TiNbIn2 in P4/mmm by r2SCAN => in-plane ρ0 × λ (⊥ c) 13.92 10⁻¹⁶ Ω m², (ρλ)_c 16.73 10⁻¹⁶ Ω m²
K2Sb2STe2Se in P1 by PBEsol => K0 14 GPa